Computed values

With r²SCAN, we obtain for a zirconium–hydrogen defect pair (Zr$_{Sc}$–H$_{i}$) in bixbyite scandium oxide (lowest-energy configuration for each charge state) (remark: not checked against measurements) a P$_{min}$ (q = 0), lowest principal value of the elastic dipole tensor P$_{ij}$ (P > 0 for expansion) of 3.5 eV, a middle principal value of the elastic dipole tensor P$_{ij}$ at q = 0 (positive = expands the crystal) of 4.4 eV and a largest eigenvalue of the defect force-dipole tensor at charge 0 (positive when the defect expands the lattice) of 6.3 eV.
With optB88-vdW//rev-vdW-DF2, we obtain for ZrBr$_{4}$_ads + H_ads → ZrBr$_{3}$_ads + HBr_ads on the Al-terminated D023-ZrAl$_{3}$(110) surface (remark: the same calculation in rev-vdW-DF2 missed its lab check; the path's real top is probably higher; only an estimate, as no saddle converged) an E$_{act}$ vs. separately adsorbed reactants of 2.33 eV.
Calculations on the second TS in the aqueous Ta-O bond-breaking reaction between HF and the TaO(OH)$_{2}$-OTaO(OH)$_{2}$ cluster model of Ta$_{2}$O$_{5}$ (6 further explicit waters, etchant at 1 mol/L, a path on which the metal first binds the new group; at this point: H transfer) with ωB97M-V/SMD//B3LYP-D4 yield a Wiberg bond index of the Ta–O bond to the leaving group of 0.65, an IAO net charge q(Ta) of the central atom of 2.04 e and an IAO charge on the leaving O of -0.84 e.
With r2SCAN ΔSCF on r2SCAN+rVV10 geometries, we obtain for a C atom (bonded to 3 H and Al; C-Al 1.97 Å; one of 2 alike) of intact adsorbed AlMe3 on F-terminated Si(100)-(2×1) (one F per dimer atom) (surface coverage 0.85 nm⁻²) (remark: its lab check passed, but had no case like this; at best metastable, as a reacted form is lower) a C 1s core-level binding energy (CLBE, from the surface's pre-adsorption vacuum level, aligned to one measured peak) of 288.22 eV.